DFT results

## Pt8Te in I4/mmm, no. 139
PBEsol results
elastic constant C33: 295.8 GPa
elastic constant C44: 77.31 GPa
Poisson's ratio (Hill average): 0.397
longitudinal speed of sound in a polycrystal: 4.038 km/s
transverse speed of sound in a polycrystal: 1.672 km/s
elastic Debye temperature: 224.9 K

## PdCu3Ga3 in P63/m, (0001) surface, 8.3 Å film
r2SCAN results
density of states within about 0.2 eV of the Fermi level: 0.386 states/eV per atom

## MoScO4F in C2/m, no. 12, (110) facet, 10.5 Å thick film
HISS results
remark: doubtful: it includes the strain energy of another functional's geometry
surface energy: 0.57 J/m²

## ordered LaZnSi0.5Ge0.5 in C2/m, no. 12
r2SCAN results
mean distance from Si to its 3 nearest neighbours: 2.417 Å
mean distance from Ge to its 3 nearest neighbours: 2.467 Å